With DFT (r2SCAN), we obtain for Sc2ZnSb4 in P-4m2, No. 115 ((001) biaxial strain, ε = -1.6%) a cell parameter a of 4.109 Å, a unit-cell edge length c of 9.987 Å, a calculated density of 6.324 g/cm^3, a nearest-neighbor distance averaged over all atoms of 2.838 Å, a minimum first-shell distance around Sb of 2.644 Å and a first-shell Sb bond distance (max.) of 3.138 Å. Calculations on Co2HfSi2 in I4/mmm, No. 139 (uniaxial strain ∥ [110]: +1%) with DFT (r2SCAN) yield a cell parameter a of 3.714 Å, a unit-cell edge length c of 9.524 Å, a calculated density of 8.911 g/cm^3, a nearest-neighbor distance averaged over all atoms of 2.349 Å, a minimum first-shell distance around Co of 2.222 Å and a first-shell Co bond distance (max.) of 2.222 Å. With hybrid DFT (HSE06), we obtain for Pb2Zn3S5 in R3m, No. 160 a cell parameter a of 3.918 Å, a unit-cell edge length c of 56.63 Å, a calculated density of 5.100 g/cm^3, a nearest-neighbor distance averaged over all atoms of 2.446 Å, a minimum first-shell distance around Zn of 2.336 Å and a first-shell Zn bond distance (max.) of 2.495 Å. With DFT (r2SCAN), we obtain for Au3Ni4In2 in C2/m (-2% biaxial strain in the (001) plane) a cell parameter a of 7.865 Å, a b of 4.021 Å, a unit-cell edge length c of 8.377 Å, a calculated density of 13.35 g/cm^3, a nearest-neighbor distance averaged over all atoms of 2.617 Å and a minimum first-shell distance around In of 2.623 Å.